Calculated properties

According to r2SCAN+rVV10, NbRaO3 in Amm2 has a magnetic moment of 0.0 μB per atom.
According to an optimally tuned hybrid (PBE-based, with a spin-orbit correction), WAcN3 in P41 has a calculated direct–fundamental bandgap difference (optimally tuned hybrid functional) of 0.56 eV.